DFT results

HSE06 hybrid DFT predicts that the (100) surface of In2PAs (Pmn21) (6.3 Å film) has an IP of 5.5 eV.
r2SCAN meta-GGA gives the (11-20) facet of GaAlAsSb (R3m, #160) (thickness t = 6.3 Å) an IP of 5.2 eV.
HSE06 hybrid DFT gives the (110) surface of cubic Rb3Bi (Fm-3m) (12.6 Å film) an IP of 2.6 eV.
DFT-LDA gives the (11-20) surface of RbGeO6I (P312) (7.6 Å film) an IP of 6.3 eV.
HISS gives the (100) facet of ordered CdS0.5Se0.5 (Pmmn, #59) (thickness t = 9.7 Å) an IP of 5.5 eV.
MS1 predicts that a (100) slab of KNa2VSe4 (film thickness ~11 Å, plane indexed on the ordered lattice, S replacing the outermost Se atoms) has an IP of 5.8 eV.
HISS gives the (010) facet of ZrTi2SiO8 (Cmmm, #65) (thickness t = 9.7 Å) an IP of 8.5 eV.
GGA-PBEsol predicts that the (010) facet of PbGe2F6 (C2/m, #12) (thickness t = 13.9 Å) has an IP of 5.9 eV.
SG4 gives the (11-20) surface of Mg2HgZnTe4 (P3m1) (4.5 Å film) an IP of 5.6 eV.
GGA-PBEsol predicts that the (100) surface of MgAg2SiTe4 (I-42m) (9.4 Å film) (remark: doubtful: the cells may differ in a second way, such as a distortion that only some of them made, so their differences needn't come from the stated change) has an IP of 5.2 eV.
GGA-PBEsol predicts that the (100) facet of NiSb2O6 (P42/mnm, #136) (thickness t = 9.3 Å) has an IP of 6.7 eV.
DFT-LDA predicts that the (100) facet of CdHg4S2Se3 (I-4m2, #119) (thickness t = 4.3 Å) has an IP of 5.7 eV.
r2SCAN+D3(BJ) predicts that a sheet of NaH3O2 (Pbca) (1 layer) has an IP of 6.0 eV.
rSCAN predicts that the (101) facet of BaPbCl4 (P4/mmm, #123) (thickness t = 12.2 Å) has an IP of 7.3 eV.
TASK predicts that a 2D sheet of ThOI2 (R3m, #160) (4 layers thick) has an IP of 6.1 eV.
DFT-LDA gives a sheet of CdI2 an IP of 6.2 eV.
r2SCAN meta-GGA gives the (10-10) surface of ScGaN2 (R-3m) (5.4 Å film) an IP of 3.6 eV.
GGA-PBEsol predicts that the (101) facet of tetragonal MgF2 (thickness t = 12.8 Å) has an IP of 8.4 eV.
DFT-LDA predicts that a 2D sheet of PdP2S6 (C2, #5) (3 layers thick) has an IP of 6.1 eV.
HSE03 gives the (010) facet of Fr2Na3I5 (C2/m, #12) (thickness t = 9.9 Å) an IP of 5.6 eV.
GGA-PBEsol gives the (001) surface of TlHfS2Cl (P21/m) (8.4 Å film) an IP of 6.1 eV.
HSE12 predicts that the (110) surface of GeTe2 (I-42d) (12.4 Å film) has an IP of 5.5 eV.
optB86b-vdW gives a 2D sheet of Ac2SnAt2 an IP of 4.5 eV.
HSE06 hybrid DFT gives the (100) facet of ordered InAs0.2Sb0.8 (I-4, #82) (thickness t = 5.1 Å) an IP of 4.7 eV.